Simulation summary

Formula	Symmetry	System	Functional	Remark	Result
tetragonal TiNbRh₆In₄	I4/mmm	-	MACE-MPA-0 (machine-learned potential)	doubtful: it relaxed to a cell whose proportions differ from the given one's by over 8%	formation energy -0.49 eV per atom
trigonal HfZr₃S₇Se	P3m1	-	r2SCAN+D3(BJ)	-	lattice constant a 3.670 Å; lattice constant c 23.55 Å
V2CrCo	P4/mmm	neutral Cr vacancy, 32-atom cell	BEEF-vdW	-	density of states within about 0.4 eV of the Fermi level 1.034 states/eV per atom; spin polarisation near the Fermi level 23.12 %; net spin moment of the cell 7.719 μB; largest spin moment on one atom 1.013 μB
MgIn₂As₂	-	(101̄0)-cut slab, thickness ≈ 10 Å, indices referred to the ordered cell, Ga substituted for the outermost In	DFT-PBEsol	doubtful	density of states within about 0.2 eV of the Fermi level 0.589 states/eV per atom